Calculated properties

We ran r²SCAN on N substituting for O near the a-HfO$_2$/a-InGaZn$_4$O$_7$ interface (layer: amorphous InGaZn$_4$O$_7$, distance from interface 2: 2.9 Å, bonded atoms: 1 Ga + 3 Zn) (remark: one site in one model; includes a wider rearrangement of the stack; not converged with the cell's size; its depth differs with its charge; the same calculation in HSE06 missed its lab check) and found that its defect effective U parameter centered on charge state +4 is 1.02 eV, its defect effective U parameter centered on charge state +3 is 0.25 eV, its defect effective U parameter centered on charge state +2 is -0.33 eV, its defect effective U parameter centered on charge state +1 is 0.18 eV and its defect effective U parameter centered on charge state 0 is -0.28 eV.
When the reaction N-H* + PO(OMe)3 → N-PO(OMe)2* + MeOH (first ligand exchange) on β-Si3N4(0001) with 6.0 NH2 and 6.0 NH per nm² (1.50 nm² cell) is calculated with transition-state theory on HSE06-D3(BJ)//r2SCAN+rVV10 with a CCSD(T) cluster correction (remark: r2SCAN+rVV10 missed its lab check on barriers), the common logarithm of the rate coefficient in s⁻¹ for reaction from the adsorbed state at T = 100 °C is -12.2, the common logarithm of the rate coefficient in s⁻¹ for reaction from the adsorbed state at T = 200 °C is -7.1, the common logarithm of the rate coefficient in s⁻¹ for reaction from the adsorbed state at T = 300 °C is -3.8 and the common logarithm of the rate coefficient in s⁻¹ for reaction from the adsorbed state at T = 400 °C is -1.4.
When one impact of a neutral 50 eV Ar atom on clean (111)-oriented copper surface (polar angle of incidence 30°, impact parameters of 0.53 Å and 1.92 Å with respect to two first-layer Cu atoms, surface temperature 0 K, depth counted downward from the top host atom) is calculated with r2SCAN molecular dynamics (remark: one trajectory, not a mean), the rise in potential energy 25.3 fs into the simulation is 28.42 eV, the rise in potential energy 30.3 fs into the simulation is 9.88 eV, the rise in potential energy 52.9 fs into the simulation is 16.59 eV, the rise in potential energy 74.1 fs into the simulation is 18.02 eV, the rise in potential energy 84.5 fs into the simulation is 18.72 eV and the rise in potential energy 105.2 fs into the simulation is 21.60 eV.
When the complex formed between MoOF$_4$ and Si(OSiH$_3$)$_3$ in the gas phase before they react to yield MoF$_4$ and Si(O)(OSiH$_3$)$_3$ (doublet; second reactant: a molecular model of an E′ centre, which is a threefold Si with an unpaired electron; surface modeled: silica) is calculated with ωB97X-D3(BJ), the Mo-O internuclear distance for the bond broken in going from reactants to products is 1.63 Å, the Mayer bond order of the reaction's scissile Mo–O bond is 2.11, the Si–O separation for the bond created by the reaction is 4.08 Å and the silicon-oxygen bond order from Mayer analysis for the bond that the reaction forms is 0.00.
When a single Zn adatom on monolayer 1T-HfS2 (unreacted with the surface) is calculated with GGA-PBEsol (remark: the same calculation in r2SCAN+rVV10 missed its lab check), the adsorption energy relative to the isolated gas-phase atom (positive = exothermic) is 0.23 eV.
We ran r2SCAN + SOC on LiRh$_3$ (Imm2, orthorhombic) (remark: not checked against measurements) and found that its ballistic conductance per unit area across the (111) plane is 1.29 ×10¹⁵ S/m² and its ⟨G/A⟩ in the ballistic limit, averaged over all plane normals is 1.13 ×10¹⁵ S/m².
We ran rev-vdW-DF2 on the reaction Rh(EtCp)(CO)2* → Rh(EtCp)(CO)* + CO* on Rh(111) precovered with 1.3 (EtCp) per nm² (surface cell area 1.57 nm²) and found that its r(Rh···C) of the scissile bond in the transition structure is 2.49 Å, its TS imaginary mode frequency with a frozen slab (absolute value) is 149 cm-1, its Bader charge on the adsorbate in the transition state (net) is -0.29 e and its zero-point vibrational energy correction to the forward reaction barrier is -0.01 eV.
When heavily doped GaP (F-43m) with 3.12% substitution of Ga by Si ([Si] = 7.7×10²⁰ cm⁻³) (periodic neutral impurities, r2SCAN lattice of the undoped host, spin-orbit coupling neglected) is calculated with TASK on r2SCAN geometries (remark: not checked against measurements), the penetration of the Fermi level into the rigid conduction band of the undoped host filled with as many electrons is 0.220 eV and the DOS at the Fermi level in the rigid-band approximation (undoped host, same electron density) is 6.2e+21 per eV per cm³.
When interstitial H in zinc-blende ZnSe (F-43m) (charge -1, C2v symmetry, local vibrational mode: the 3rd highest of 3, a bend or wag of H across its bonds to Zn and Zn) is calculated with r²SCAN (remark: the structure may be metastable in r2SCAN), the harmonic frequency shift on replacing the defect's hydrogen with deuterium is -216.7 cm-1 and the harmonic H/D frequency ratio with the defect's H replaced by D is 1.405.
When an O atom (of a hydroxyl; neighbours Zn at 2.06 Å (which has 4 O), In at 2.23 Å (5 O), In at 2.42 Å (6 O); H at 0.978 Å; 0.98 Å from the defect) at interstitial H (charge +1; as a hydroxyl; nearest metals Zn at 2.5 Å, In at 2.7 Å, In at 2.8 Å, In at 3.2 Å and In at 3.2 Å) in amorphous phase of In-Ga-Zn-O with 2:1:1 cation stoichiometry (broadening of 1 eV, energy axis shifted so the ZnO peak matches experiment) is calculated with r2SCAN with a full core hole (remark: such values missed their lab check; a learned potential made the glass), the onset energy of the oxygen K-edge NEXAFS spectrum at the 0.25 Mb level is 533.24 eV, the O K-edge XAS centroid (528–548 eV) is 539.13 eV, the O K-edge XAS peak position (1st of 2 peaks) is 536.7 eV and the O K-edge NEXAFS peak energy (2nd peak out of 2) is 544.7 eV.
When an N atom (in C4H12N2Sn; bonded to 2 C and Sn) of reacted Sn(NMe2)4 (split into C4H12N2Sn (on Al and N), C2H6N (on Al and N) and C2H6N (on Al)) on bare AlN (10$\bar{1}$0) substrate (coverage 0.59 × 10¹⁴ cm⁻²) is calculated with PBEsol ΔSCF on r2SCAN+rVV10 geometries (remark: its lab check passed, but had no case like this; other products may be lower), the N 1s BE (vs. E$_{vac}$ of the adsorbate-free surface, one-point calibration to experiment) is 402.24 eV and the binding energy offset of the nitrogen 1s photoemission peak from the substrate's own peak is 0.88 eV.
When the etch step (*O)SiF3 + HF(g) → *OH + SiF4(g) (HF breaking the last Si-O back bond; once the site has reacted with 2 HF) on amorphous SiO$_2$ with an OH coverage of 4.1 nm⁻² (bonded neighbors of one Si in the initial state: F (1.56 Å), F (1.57 Å), F (1.57 Å), O (1.60 Å), lateral cell area 1.45 nm²) is calculated with rev-vdW-DF2//r2SCAN+rVV10 (remark: r2SCAN+rVV10 missed its lab check on barriers; a lower path may exist; one patch of a glass that a learned potential made; one site of one small amorphous model; the surface is metastable, as it has a lower form), the activation barrier relative to the adsorbed state is 1.31 eV.